Calculated properties

When In1 P1 in F$\bar{4}$3m (under a constant hydrostatic tension of 2 GPa, in tension along [100], other stresses relaxed, stress and strain counted from the hydrostatic state) is calculated with DFT-r2SCAN, the d(In–P) of the most stretched bond at tensile strain ε = 12.5% is 2.642 angstrom, the d(In–P) of the most stretched bond at tensile strain ε = 15% is 2.659 angstrom, the d(In–P) of the most stretched bond at tensile strain ε = 17.5% is 2.677 angstrom, the d(In–P) of the most stretched bond at tensile strain ε = 20% is 2.696 angstrom, the d(In–P) of the most stretched bond at tensile strain ε = 22.5% is 2.717 angstrom and the d(In–P) of the most stretched bond at tensile strain ε = 25% is 2.739 angstrom.